Formula, Space group, Case, Functional, Remark, Formation energy [eV/atom]
Ta3Au2, I4/mmm, -, HSE, doubtful: it includes the strain energy of another functional's geometry, -0.2
BaHfV2O8, P-3m1, -, WC, doubtful: it includes the strain energy of another functional's geometry, -2.9
Li4Ta7Nb5O32, P1, -, vdW-DF-cx, -, -3.0
TiIrGe, Pnma, -, PET-MAD-S 1.6 (machine-learned potential), -, -0.8
Cs2AgIrCl6, Fm-3m, -, GGA-PBEsol, -, -1.2
Zn3Al2Se6, R3, -, r²SCAN+D4, doubtful: it includes the strain energy of another functional's geometry, -0.9
ordered In0.7Ga0.1Al0.2P0.6As0.4, C2, -, HSE, -, -0.4
IrRh2Ni5, I4/mmm, -, BEEF-vdW, doubtful: it includes the strain energy of another functional's geometry, 0.0
lithium platinate (Li2PtO3), C2/m, -, r²SCAN+rVV10, -, -1.5
Sc3RhCo2Ge3, Amm2, -, HSE, doubtful: it includes the strain energy of another functional's geometry, -0.8
Ta2S, -, sheet, vdW-DF3-opt2, doubtful: it includes the strain energy of another functional's geometry, -0.6
Ag4Al3, I4/mmm, -, PET-OMat-S (machine-learned potential), -, -0.1
Y4Zn3Ga, R-3m, -, r²SCAN-L, doubtful: it includes the strain energy of another functional's geometry, -0.5
Sr2SiGeS6, Fm-3m, -, WC, -, -0.9
ordered Ta0.75Nb0.25Ru3, Im-3m, -, GAM, -, -0.2
MnIr2Co, I-4m2, -, GGA-PBEsol, -, -0.1